Computed values

gaseous Ta((CH3)3CNH)(N(CH3)2)3(NH2)
functional: ωB97X-D3(BJ)
electric dipole magnitude: 0.46 D

gaseous Ru(C2H5)(dmbd)I(CO)2, dmbd: 2,3-dimethylbutadiene
functional: ωB97X-D3(BJ)
electric dipole magnitude: 6.76 D

gaseous GeH3(NiPr2)
functional: PBE0-D3(BJ)
dipole moment of the molecule, μ: 0.75 D
HOMO energy, E_HOMO: -5.97 eV
computed E_LUMO − E_HOMO: 5.73 eV
E_ZPVE: 572.9 kJ mol⁻¹
standard-state entropy at 298 K: 444 J/(mol K)
strongest IR band position (harmonic): 2076 cm-1

gaseous Ag(hfac)(vtms), hfac: hexafluoroacetylacetonato, vtms: vinyltrimethylsilane
functional: PBE0-D3(BJ)
dipole moment of the molecule, μ: 5.88 D
HOMO energy, E_HOMO: -7.25 eV
computed E_LUMO − E_HOMO: 5.17 eV
E_ZPVE: 582.1 kJ mol⁻¹
standard-state entropy at 298 K: 701 J/(mol K)
strongest IR band position (harmonic): 1187 cm-1

gaseous PPhCl2, name: dichloro(phenyl)phosphine
functional: ωB97M-V without VV10//ωB97X-D3(BJ)
permanent dipole moment (PDM): 2.82 D

isolated Sr⁰–W⁰ atom pair, most stable electronic state found, plus sign indicates excess positive charge on the W side
functional: scalar-relativistic r²SCAN
dipole moment with the atoms 0.35 Å apart: -2.59 D
dipole moment with the atoms 0.4 Å apart: -0.43 D
dipole moment with the atoms 0.45 Å apart: 1.31 D
dipole moment with the atoms 0.5 Å apart: -1.76 D
dipole moment with the atoms 0.6 Å apart: -1.98 D
dipole moment with the atoms 0.7 Å apart: -1.63 D

gaseous Si(NH2), name: amidosilicon
functional: ωB97M-V without VV10//ωB97X-D3(BJ)
permanent dipole moment (PDM): 1.94 D

gaseous ZnCl(OH)
functional: PBE0-D3(BJ)
dipole moment of the molecule, μ: 1.59 D
HOMO energy, E_HOMO: -8.69 eV
computed E_LUMO − E_HOMO: 7.23 eV
E_ZPVE: 36.7 kJ mol⁻¹
standard-state entropy at 298 K: 288 J/(mol K)
strongest IR band position (harmonic): 717 cm-1

an isolated pair of neutral Sc and Se atoms, lowest electronic state found, positive if the Se end is positive
functional: scalar-relativistic r²SCAN
dipole moment with the atoms 0.25 Å apart: 0.48 D
dipole moment with the atoms 0.3 Å apart: 0.30 D
dipole moment with the atoms 0.35 Å apart: -0.30 D
dipole moment with the atoms 0.4 Å apart: -0.22 D
dipole moment with the atoms 0.45 Å apart: -3.69 D
dipole moment with the atoms 0.5 Å apart: -2.36 D

gaseous SiH3(CH2SiMe3)
functional: PBE0-D3(BJ)
dipole moment of the molecule, μ: 1.04 D
HOMO energy, E_HOMO: -8.17 eV
computed E_LUMO − E_HOMO: 7.87 eV
E_ZPVE: 426.8 kJ mol⁻¹
standard-state entropy at 298 K: 427 J/(mol K)
strongest IR band position (harmonic): 2206 cm-1

gaseous PdCl2
functional: PBE0-D3(BJ)
remark: spin-orbit coupling is treated only roughly
dipole moment of the molecule, μ: 0.00 D
HOMO energy, E_HOMO: -8.18 eV
computed E_LUMO − E_HOMO: 2.39 eV
E_ZPVE: 5.6 kJ mol⁻¹
standard-state entropy at 298 K: 290 J/(mol K)
strongest IR band position (harmonic): 420 cm-1

gaseous NCl
functional: PBE0-D3(BJ)
dipole moment of the molecule, μ: 1.14 D
HOMO energy, E_HOMO: -8.19 eV
computed E_LUMO − E_HOMO: 5.48 eV
E_ZPVE: 5.1 kJ mol⁻¹
standard-state entropy at 298 K: 224 J/(mol K)
strongest IR band position (harmonic): 860 cm-1

gaseous SiHClBr, name: bromochlorosilyl radical
functional: ωB97M-V without VV10//ωB97X-D3(BJ)
permanent dipole moment (PDM): 1.01 D

isolated Zn⁰–Re⁰ atom pair, most stable electronic state found, plus sign indicates excess positive charge on the Re side
functional: scalar-relativistic r²SCAN
dipole moment with the atoms 1.4 Å apart: 2.35 D
dipole moment with the atoms 1.5 Å apart: 1.97 D
dipole moment with the atoms 1.6 Å apart: 1.59 D
dipole moment with the atoms 1.8 Å apart: 0.92 D
dipole moment with the atoms 2 Å apart: 0.82 D
dipole moment with the atoms 2.2 Å apart: 0.70 D

gaseous SnF4(thf), name: tetrafluoro(tetrahydrofuran)tin
functional: ωB97M-V without VV10//ωB97X-D3(BJ)
permanent dipole moment (PDM): 7.45 D

gaseous Mo(NHSiH2NHSiH2F)F5
functional: ωB97X-D3(BJ)
electric dipole magnitude: 2.92 D

gaseous AlMe2(hmds), hmds: bis(trimethylsilyl)amido
functional: PBE0-D3(BJ)
dipole moment of the molecule, μ: 0.11 D
HOMO energy, E_HOMO: -6.74 eV
computed E_LUMO − E_HOMO: 6.32 eV
E_ZPVE: 787.5 kJ mol⁻¹
standard-state entropy at 298 K: 634 J/(mol K)
strongest IR band position (harmonic): 989 cm-1

isolated Li⁰–Se⁰ atom pair, most stable electronic state found, plus sign indicates excess positive charge on the Se side
functional: scalar-relativistic r²SCAN
dipole moment with the atoms 1.4 Å apart: -3.53 D
dipole moment with the atoms 1.5 Å apart: -3.81 D
dipole moment with the atoms 1.6 Å apart: -4.14 D
dipole moment with the atoms 1.8 Å apart: -5.59 D
dipole moment with the atoms 2 Å apart: -6.15 D

isolated Li⁰–W⁰ atom pair, most stable electronic state found, plus sign indicates excess positive charge on the W side
functional: scalar-relativistic r²SCAN
dipole moment with the atoms 0.9 Å apart: 1.83 D
dipole moment with the atoms 1 Å apart: 1.53 D
dipole moment with the atoms 1.1 Å apart: 1.10 D
dipole moment with the atoms 1.2 Å apart: 0.59 D
dipole moment with the atoms 1.3 Å apart: -0.01 D
dipole moment with the atoms 1.4 Å apart: -0.65 D

gaseous TaCl5(AsH3), name: (arsine)pentachlorotantalum
functional: ωB97M-V without VV10//ωB97X-D3(BJ)
permanent dipole moment (PDM): 3.54 D

gaseous POCl2, name: dichlorooxophosphorus
functional: ωB97M-V without VV10//ωB97X-D3(BJ)
permanent dipole moment (PDM): 2.10 D

isolated K⁰–Bi⁰ atom pair, most stable electronic state found, plus sign indicates excess positive charge on the Bi side
functional: scalar-relativistic r²SCAN
dipole moment with the atoms 0.7 Å apart: -1.78 D
dipole moment with the atoms 0.8 Å apart: -0.76 D
dipole moment with the atoms 0.9 Å apart: -1.91 D
dipole moment with the atoms 1 Å apart: -4.17 D
dipole moment with the atoms 1.1 Å apart: -5.17 D
dipole moment with the atoms 1.2 Å apart: -5.90 D

isolated Kr⁰–Sr⁰ atom pair, most stable electronic state found, plus sign indicates excess positive charge on the Sr side
functional: scalar-relativistic r²SCAN
dipole moment with the atoms 0.7 Å apart: 0.78 D
dipole moment with the atoms 0.8 Å apart: 0.75 D
dipole moment with the atoms 0.9 Å apart: 0.66 D
dipole moment with the atoms 1 Å apart: -0.35 D
dipole moment with the atoms 1.1 Å apart: -0.21 D
dipole moment with the atoms 1.2 Å apart: -1.30 D

gaseous Hf(OSiF(OSiH3)2)CpCl2
functional: ωB97X-D3(BJ)
electric dipole magnitude: 2.56 D